formula; system; theory; interatomic distance of the newly created B-Si bond in the reaction product [Å]; interatomic distance of the newly created C-Si bond in the reaction product [Å]
otherwise H-passivated Si(001)-2×1 surface; reaction B(CH3)3(g) → B(CH3)2* + CH3* (dissociative adsorption) at neighbouring atoms of two dimers in one row (bare Si and bare Si), surface cell area 2.36 nm²; r2SCAN+rVV10; 2.02; 1.89